LaIrSn2 (Cmcm) was studied in optB88-vdW, where its density of electronic states g(E) within roughly 0.2 eV on either side of the Fermi level equals 0.477 states/eV per atom.
Within r2SCAN+rVV10, Mo2TaS6 (C2/m, monoclinic) is found to have a cell volume per atom of 19.0 A^3/atom.